Calculated properties

[DFT (PBEsol)] WRh3 (space group P63/mmc), (0001) surface, 6.5 Å film: average distance from each atom to its closest neighbor = 2.616 Å, slab thickness between the outermost nuclei = 4.283 Å, closest atom–atom distance = 2.598 Å
[rev-vdW-DF2] monoclinic platinum palladium sulfide (PtPdS4) (space group P2/m), nanosheet, 2-layer-thick film: average distance from each atom to its closest neighbor = 2.394 Å, out-of-plane distance between the outermost atoms = 7.408 Å, mean interlayer distance = 4.908 Å
[DFT (PBE)] tetragonal ordered Ba0.5Sr0.5HfO3(100) slab (space group I-42m), 11.7 Å thick film: average distance from each atom to its closest neighbor = 2.152 Å, slab thickness between the outermost nuclei = 10.82 Å, closest atom–atom distance = 1.942 Å
[DFT (PBEsol)] tetragonal zinc tin antimonide (ZnSnSb2) (space group I-42d), (110) slab, 6.7 Å thick film: average distance from each atom to its closest neighbor = 2.674 Å, slab thickness between the outermost nuclei = 4.992 Å, closest atom–atom distance = 2.619 Å
[DFT (PBEsol)] orthorhombic tungsten molybdenum silicide (W2MoSi6) (space group C222), (001) slab, 19.8 Å thick film: average distance from each atom to its closest neighbor = 2.513 Å, slab thickness between the outermost nuclei = 17.69 Å, closest atom–atom distance = 2.427 Å
[DFT (r2SCAN)] SnO2 (space group P3221), (0001) surface, 6.3 Å film: average distance from each atom to its closest neighbor = 1.974 Å, slab thickness between the outermost nuclei = 3.184 Å, closest atom–atom distance = 1.923 Å
[DFT (PBEsol)] face-centered cubic Ru(001) slab, 5.6 Å thick film: average distance from each atom to its closest neighbor = 2.615 Å, slab thickness between the outermost nuclei = 3.625 Å, closest atom–atom distance = 2.615 Å
[DFT (PBEsol)] monoclinic intermetallic W5Re2(110) slab (space group C2/m), 12.9 Å thick film: average distance from each atom to its closest neighbor = 2.636 Å, slab thickness between the outermost nuclei = 11.99 Å, closest atom–atom distance = 2.538 Å
[DFT (PBEsol)] orthorhombic hafnium tungsten oxide (HfWO4) (space group Pmmm), (010) slab, 3.4 Å thick film: average distance from each atom to its closest neighbor = 1.986 Å, slab thickness between the outermost nuclei = 2.428 Å, closest atom–atom distance = 1.940 Å
[DFT (PBEsol)] trigonal intermetallic CoNi2Al3(10-10) slab (space group P-3m1), 7.0 Å thick film: average distance from each atom to its closest neighbor = 2.378 Å, slab thickness between the outermost nuclei = 5.737 Å, closest atom–atom distance = 2.315 Å
[DFT (PBEsol)] In2Ga2As3Sb (space group Cm), (010) surface, 6.3 Å film: average distance from each atom to its closest neighbor = 2.535 Å, slab thickness between the outermost nuclei = 5.104 Å, closest atom–atom distance = 2.443 Å
[rev-vdW-DF2] monoclinic ordered GeS0.5Se0.5 (space group P21/m), nanosheet, 1-layer: average distance from each atom to its closest neighbor = 2.468 Å, out-of-plane distance between the outermost atoms = 2.504 Å, lattice parameter a = 3.829 Å, b lattice parameter = 4.292 Å
[DFT (PBE)] hexagonal titanium carbide (TiC) (space group P63/mmc), (0001) slab, 4.3 Å thick film: average distance from each atom to its closest neighbor = 2.019 Å, slab thickness between the outermost nuclei = 2.023 Å, closest atom–atom distance = 2.019 Å
[DFT (PBEsol)] orthorhombic ordered W0.2Mo0.8(010) slab (space group Fmmm), 4.4 Å thick film: average distance from each atom to its closest neighbor = 2.559 Å, slab thickness between the outermost nuclei = 2.101 Å, closest atom–atom distance = 2.510 Å
[DFT (PBE)] trigonal InGaBAs3(11-20) slab (space group P3m1), 3.9 Å thick film: average distance from each atom to its closest neighbor = 2.252 Å, slab thickness between the outermost nuclei = 2.835 Å, closest atom–atom distance = 2.003 Å
[DFT (PBEsol)] hexagonal molybdenum thallium telluride (Mo3TlTe3) (space group P63/m), (0001) slab, 6.8 Å thick film: average distance from each atom to its closest neighbor = 2.761 Å, slab thickness between the outermost nuclei = 4.735 Å, closest atom–atom distance = 2.443 Å